DFT results

EV93 gives L12 TiCo3 (remark: doubtful) a net magnetic moment μ of 0.70 μB/atom.

DFT-PBEsol gives a (110)-oriented surface of Ce2AuP2O (space group C2/m) (3.9 Å film) a net magnetic moment μ of 0.16 μB/atom.

WC predicts that a (110)-oriented surface of Co2Ni3Al2 (space group C2/m) (9.8 Å film) has a net magnetic moment μ of 0.43 μB/atom.

DFT-PBEsol predicts that a (100) slab of Ir2CoZn (about 9 Å thick) (remark: doubtful) has a net magnetic moment μ of 0.22 μB/atom.

MS-B86bl gives YMnFeGe2 (space group I-4m2) a net magnetic moment μ of 1.00 μB/atom.

DFT-PBEsol gives a (010)-oriented surface of iron(II) tantalate (space group C2/m) (5.6 Å film) a net magnetic moment μ of 0.44 μB/atom.

DFT-HSE06 gives a (010)-oriented surface of PdNi3 (space group C2/m) (5.2 Å film) (remark: doubtful: the cells may be in different spin or electronic states, so their differences needn't come from the stated change) a net magnetic moment μ of 0.86 μB/atom.

DFT-r2SCAN predicts that BaAuFeF6 (space group C2) (remark: doubtful: two programs disagree under PBEsol) has a net magnetic moment μ of 0.56 μB/atom.

HSE06+D3 gives OsHBr2Cl4 (space group C2/m) a net magnetic moment μ of 0.38 μB/atom.

DFT-PBEsol predicts that Mn2Co3Ge (space group P-3m1) has a net magnetic moment μ of 1.50 μB/atom.

r²SCAN+SOC gives a 2D slab of Fe2Te (space group P-3m1) (2 layers) a net magnetic moment μ of 1.74 μB/atom.

DFT-HSE06 predicts that Cr2PdTe6 (space group P-31m) has a net magnetic moment μ of 0.60 μB/atom.

WC gives a (11-20) slab of LiCrSe2 (about 7 Å thick ({110} on the underlying cubic axes), with Cu for the outermost Li) a net magnetic moment μ of 0.75 μB/atom.

HISS predicts that a (010)-oriented surface of Ag2CrGaF8 (space group Cmmm) (7.6 Å film) has a net magnetic moment μ of 0.25 μB/atom.

DFT-r2SCAN gives a (001)-oriented surface of V4CuTe8 (space group F-43m) (16.1 Å film) a net magnetic moment μ of 0.49 μB/atom.

optPBE-vdW predicts that a (11-20)-oriented surface of TbGa2 (space group P6/mmm) (4.2 Å film) has a net magnetic moment μ of 1.96 μB/atom.